Simulation summary

Formula, Case, Theory, Remark, ¹⁷O quadrupole coupling constant (C_Q) [MHz], Quadrupolar asymmetry parameter η_Q
amorphous InGaZnO_x (In/Ga/Zn molar ratio 2/1/3), "O atom (bonded to 1 In and 3 Zn; 3.01 Å from the defect) at interstitial H (charge -1; as a hydroxyl; nearest metals Zn at 2.5 Å, Zn at 2.6 Å, In at 2.7 Å, In at 2.9 Å and Zn at 2.9 Å)", r2SCAN, "such values missed their lab check; a learned potential made the glass; it may ionize in a larger cell; metals trap two of the electrons, and in HSE06 such forms are almost never as stable as charge +1", 3.84, 0.73